Calculated properties

| crystal | space group | case | theory | remark | vacancy-induced Δμ_tot [Bohr magnetons] |
|---|---|---|---|---|---|
| dysprosium hafnium nitride DyHf₄N₆ | Cmcm | neutral N vacancy (V_N) | DFT-r2SCAN | 4f moments left out | 0.00 |
| infinite-layer NdNiO₂ | - | neutral O vacancy (V_O) | DFT-r2SCAN | 4f moments left out | 0.00 |
| lanthanum zinc selenide La₄ZnSe₃ | I4/mmm | neutral Se vacancy (V_Se) | r2SCAN+rVV10 | - | 0.00 |
| magnesium cadmium zinc sulfide Mg₂CdZn₂S₅ | I4̄m2 | neutral S vacancy (V_S) | DFT-HSE06 | - | 0.00 |
| NaAuGe | Imm2 | neutral Na vacancy | DFT-r2SCAN | - | 0.00 |
| NbCoGe | Pnma | neutral Nb vacancy | DFT-PBEsol | - | 0.00 |
| tantalum gallium nitride Ta₃Ga₂N | P4₁32 | neutral N vacancy (V_N) | DFT-r2SCAN | - | 0.00 |
| potassium tantalum oxide K₄Ta₃O₁₀ | I4/mmm | neutral O vacancy (V_O) | DFT-r2SCAN | - | -2.16 |
| LiGa3As2Te2 | P-4m2 | neutral Ga vacancy | r2SCAN+rVV10 | - | 1 |
| cadmium titanium oxide CdTiO₃ | Pna2₁ | neutral O vacancy (V_O) | DFT-r2SCAN | - | 0.00 |
| cadmium zinc sulfide Cd₃ZnS₄ | P4̄3m | neutral S vacancy (V_S) | r2SCAN+rVV10 | - | 0.00 |
| nickel tantalum oxide NiTaO₄ | I4₁md | neutral Ni vacancy (V_Ni) | r2SCAN+U | - | -2 |